HfTaN (hafnium tantalum nitride) in P4/nmm, No. 129, (210) face / DFT-r2SCAN / surface energy 2.38 J/m²
intermetallic MnPt₅ in Cmmm, No. 65, (131) face / DFT-r2SCAN / surface energy 1.74 J/m²
PbBaCl₂F₂ in P4mm, No. 99, (101) face / r2SCAN+rVV10 / surface energy 0.53 J/m²
Cu₃AsSe₃S in Cm, No. 8, (20-1) face / DFT-r2SCAN / surface energy 0.31 J/m²
Mn2Pd9Sb in P4/mmm, (100) surface / DFT-r2SCAN / surface energy 1.55 J/m²
double perovskite ReCaSr₂O₆, (010) face / DFT-r2SCAN / surface energy 1.04 J/m²
NiMnFeS₄ (nickel manganese iron sulfide) in Imma, No. 74, (011) face / DFT-r2SCAN / surface energy 0.73 J/m²
chalcopyrite cadmium silicon arsenide in I-42d, No. 122, (102) face / r2SCAN+rVV10 / surface energy 0.79 J/m²